First-principles data

| crystal | space group | case | functional | mean electron effective mass [m_e] |
|---|---|---|---|---|
| sodium zinc tin selenide (Na<sub>2</sub>ZnSnSe<sub>4</sub>) | I-42m, #121 | pressure: 4 GPa | LMBJ | 0.52 |
| lead magnesium sulfide (Pb<sub>3</sub>Mg<sub>2</sub>S<sub>5</sub>) | I4/mmm, #139 | - | r²SCAN | 0.22 |